DFT results

Q: What does PBEsol give for K₃Tl₄Te₄ in No. 71?
A: The calculated band gap is 0.00 eV.